First-principles data

Si(111), with one H on each top Si atom, then modified (added H: 6.9 per nm²), recoil ejection of SiH3 from the surface, T = 0 K, supercell area 1.15 nm², outward normal recoil of the whole SiH3 species, with its Si atom 0.68 Å deeper than the topmost atom and 1 Si–Si bond to the surface / HSE06 on r²SCAN geometries (remark: the same calculation in r2SCAN missed its lab check on differences between elements' cohesive energies) / rigid separation energy of neutral SiH3 from the surface (no atoms relaxed): 2.89 eV